First-principles data

LaRhPoO₆ [No. 149] was studied in PET-MAD-S 1.6 (machine-learned potential), where its frequency of the lowest Γ-point optical mode (negative values denote imaginary frequencies) equals 104.8 cm-1. Within r2SCAN meta-GGA, L12 ZrAl₃ (same cell size and shape as ZrPt₃) is found to have a frequency of the lowest Γ-point optical mode (negative values denote imaginary frequencies) of 236.1 cm-1. Within PET-MAD-S 1.6+D3(BJ) (machine-learned potential), Hf₂SnS₆ [No. 164] is found to have a frequency of the lowest Γ-point optical mode (negative values denote imaginary frequencies) of 18.27 cm-1. Within r2SCAN meta-GGA, SnSi₂Ge₃ [No. 44] is found to have a frequency of the lowest Γ-point optical mode (negative values denote imaginary frequencies) of 74.53 cm-1, an average κL at room temperature of 34.81 W m-1 K-1 and a mean phonon thermal conductivity κph at room temperature, excluding phonon-isotope scattering of 41.73 W m-1 K-1. Within SOGGA, TaNbAsP [No. 7] is found to have a frequency of the lowest Γ-point optical mode (negative values denote imaginary frequencies) of 116.5 cm-1. Within DFT (PBEsol), LaO2 [Amm2] is found to have a frequency of the lowest Γ-point optical mode (negative values denote imaginary frequencies) of 110.6 cm-1, an average κL at room temperature of 7.803 W m-1 K-1 and a mean phonon thermal conductivity κph at room temperature, excluding phonon-isotope scattering of 7.810 W m-1 K-1. MgYAu₂Cd₂ [No. 164] (ε_biax = +1.5% in the (0001) plane) was studied in DFT (PBEsol), where its frequency of the lowest Γ-point optical mode (negative values denote imaginary frequencies) equals 49.56 cm-1. Within CHGNet 0.3.0 (machine-learned potential), Mn₂CoGe [No. 216] (uniaxially strained by +1.5% along [001], zero transverse strain) is found to have a frequency of the lowest Γ-point optical mode (negative values denote imaginary frequencies) of -50.91 cm-1. Within MACE-MPA-0 (machine-learned potential), KTlGe₂Br₆ [No. 146] is found to have a frequency of the lowest Γ-point optical mode (negative values denote imaginary frequencies) of 30.89 cm-1. Within r2SCAN meta-GGA, HfNiP [No. 187] is found to have a frequency of the lowest Γ-point optical mode (negative values denote imaginary frequencies) of 132.5 cm-1. Within DFT (PBEsol), NbMoRhAl5 [Pmm2] is found to have a frequency of the lowest Γ-point optical mode (negative values denote imaginary frequencies) of 131.2 cm-1, an EPC constant λ of 0.748 and a mean free path le of conduction electrons at room temperature of 2.562 nm. Within r2SCAN meta-GGA, Pd₅In₇ [No. 107] is found to have a frequency of the lowest Γ-point optical mode (negative values denote imaginary frequencies) of 55.61 cm-1. Within r2SCAN meta-GGA, AgCuIn2Te4 [I-42m] (+2% biaxial strain in the (001) plane) is found to have a frequency of the lowest Γ-point optical mode (negative values denote imaginary frequencies) of 38.16 cm-1. Within DFT (PBEsol), WHfTiO₆ [No. 1] is found to have a frequency of the lowest Γ-point optical mode (negative values denote imaginary frequencies) of 31.92 cm-1. Within PET-OMAD-S (machine-learned potential), V₄FeW₃ [No. 229] (applied [110]–[001] shear of +1.8%) is found to have a frequency of the lowest Γ-point optical mode (negative values denote imaginary frequencies) of 136.9 cm-1. Ba₂SeH₂ [No. 139] (ε_biax = -1% in the (100) plane) was studied in DFT (PBEsol), where its frequency of the lowest Γ-point optical mode (negative values denote imaginary frequencies) equals 74.61 cm-1.